Computed values

Ca4SiGe7 (R3m) by AM05 → density of electronic states g(E) within roughly 0.4 eV on either side of the Fermi level 0.239 states/eV per atom
(11-20)-oriented zinc silicon nitride surface (P3m1), 6.1 Å film by GGA-PBEsol → electron affinity χ 4.12 eV
Nb₃CN₂ (Immm) by GGA-PBEsol → lattice parameter a 3.106 angstrom, length of lattice vector b 4.389 angstrom, lattice parameter c 9.416 angstrom, volumetric mass density 8.248 g/cm^3, average nearest-neighbor distance ⟨d_NN⟩ 2.174 angstrom, minimum nearest-neighbour distance 2.151 angstrom
MgZnSc4Se8 (F-43m) by PBE0 (remark: doubtful: it includes the strain energy of another functional's geometry) → E_mix (ref. MgSc₂Se₄ and ZnSc₂Se₄, both I41/amd) 0.940 meV/atom